Simulation summary

gas-phase dissociative ionization e⁻ + MgH(OMe) → Mg(OMe)⁺ + H + 2 e⁻ by r2SCAN-D4//ωB97X-D3(BJ) (remark: not checked against measurements) → thermochemical threshold energy at 0 K 10.27 eV
(0001) surface of ruthenium with every fcc hollow occupied by one hydrogen atom, surface Ru atom (bonded to H and 12 Ru; 2.1 Å below the adsorbate-free surface's top heavy atom; one of 3 alike) beside reacted SiI4 (split into I3Si (on Ru) and I (on Ru)), coverage 0.99 per nm² by r2SCAN+rVV10 (remark: other products may be lower) → bond length Ru-H 1.97 Å, shortest bond length Ru-Ru 2.59 Å, longest bond length Ru-Ru 2.76 Å
gas-phase dissociation SiCpCl2 → SiCpCl + Cl by B2GP-PLYP-D3(BJ)//ωB97X-D3(BJ) (remark: not checked against measurements) → bond dissociation energy at 0 K 2.53 eV
perovskite SrTiO3, (110) film clamped to the lattice of SrNbO3, space group Cc by r2SCAN+rVV10 (remark: not checked against measurements) → mean bond length of Sr 2.769 Å, shortest bond of Sr 2.622 Å, effective coordination number of Sr 11.2, largest displacement of Sr from its ideal site 0.16 Å, mean bond length of Ti 1.946 Å, shortest bond of Ti 1.862 Å